Simulation summary

(110) Heusler AlRh₂Mn surface, slab thickness = 6.3 Å by DFT (r2SCAN) => theoretical band gap Eg 0.0 eV